Calculated properties

| Formula | System | Functional | Remark | r‡(C–H) for the reacting atoms [Å] | r‡(H–Ru) for the reacting atoms [Å] | r‡(C–Ru) for the reacting atoms [Å] |
|---|---|---|---|---|---|---|
| clean (0001) facet of Ru | reaction RuCp2 → C10H9Ru* + H* (by C-H scission; RuCp2 = bis(cyclopentadienyl)ruthenium) at a full inhibitor layer of 3-hexyne (bound by hexyne → C6H9* + ½ H2; 3.2 per nm²), less one molecule per cell,, lateral cell area: 1.57 nm² | r²SCAN+rVV10 | an unconfirmed saddle | 1.59 | 1.71 | 3.12 |